Y₂SeS₂ (space group C2/c); HSE06 (remark: doubtful: it includes the strain energy of another functional's geometry); energy relative to the composition-weighted average of Y₂Se₃ and Y₂S₃ in their C2/c forms: -9.749 meV/atom